{"formula": "Sc4TiSb5", "sg": "I4/mmm", "case": "(100) slab, 8.1 Å film", "xc": "WC", "density of states within about 0.2 eV of the Fermi level [states/eV per atom]": 0.559}
{"formula": "Ti2ZnAl3", "sg": "Cmmm", "case": "(100) surface, 3.8 Å film", "xc": "DFT-HSE06", "remark": "doubtful: it includes the strain energy of another functional's geometry", "surface energy [J/m2]": 1.97}
{"formula": "Ag3PSe4", "sg": "I-42m", "xc": "DFT-r2SCAN", "mean electron effective mass [m_e]": 0.11}
{"formula": "RhNi5In3Sn3", "sg": "Pmm2", "case": "neutral missing Sn atom (next to 3 In, 4 Ni and 2 Rh), 24-atom cell", "xc": "r2SCAN+rVV10", "density of states within about 0.4 eV of the Fermi level [states/eV per atom]": 0.502}